Computed values

When a (101̄0)-oriented Ga₄LaNiRu₂ surface (R3̄m) (4.8-Å-thick slab) is calculated with DFT (PBEsol), the density of states N(E) averaged over approximately EF ± 0.2 eV is 0.779 states/eV per atom.

When a (010)-oriented Sc₇Y₃ surface (C2/m) (7.0-Å-thick slab) is calculated with DFT (PBEsol), the density of states N(E) averaged over approximately EF ± 0.2 eV is 2.418 states/eV per atom.

When PPdSr (P6₃/mmc) is calculated with HSE03, the density of states N(E) averaged over approximately EF ± 0.2 eV is 0.329 states/eV per atom.

When a (110)-oriented Al₂FePd surface (P4/mmm) (4.1-Å-thick slab) is calculated with DFT (PBEsol), the density of states N(E) averaged over approximately EF ± 0.2 eV is 0.606 states/eV per atom, the spin polarization ratio near the Fermi energy is 1.73 % and the highest spin moment of any atom is 2.295 μ_B.

We ran DFT (r2SCAN) on the (101) surface of Nb4GaGe (P4/mcc) (8.0 Å film) and found that its density of states N(E) averaged over approximately EF ± 0.2 eV is 0.774 states/eV per atom.

When a (112̄0)-oriented CuNi₂Ru surface (R3m) (3.8-Å-thick slab) is calculated with DFT (PBEsol) (remark: doubtful), the density of states N(E) averaged over approximately EF ± 0.2 eV is 1.526 states/eV per atom.

When a (110)-oriented Al₂Au₈Y surface (C2/m) (12.1-Å-thick slab) is calculated with hybrid DFT (HSE06), the density of states N(E) averaged over approximately EF ± 0.2 eV is 0.285 states/eV per atom.

When a (100)-oriented AuPt surface (Cmmm) (5.6-Å-thick slab) is calculated with WC (remark: doubtful), the density of states N(E) averaged over approximately EF ± 0.2 eV is 0.765 states/eV per atom.